DFT results

r²SCAN+rVV10 run on a-SiO2 (4.1 OH/nm²), MoOF4 adsorbed, slab cell with a surface area of 1.45 nm² (remark: not checked against measurements; one patch of a glass that a learned potential made; the slab has a lower form) finished: non-dissociative adsorption energy (negative if bound) = -1.06 eV